formula & case & method & remark & segregation energy relative to a substitutional site in bulk Cu (negative = favorable segregation) [eV] \\
\hline
Co at the Σ9 (221)[1-10] symmetric tilt grain boundary in fcc Cu & substituting for Cu 1.6 Å from the boundary plane, one solute atom per 0.77 nm² & r2SCAN & this method missed its lab check & 0.09 \\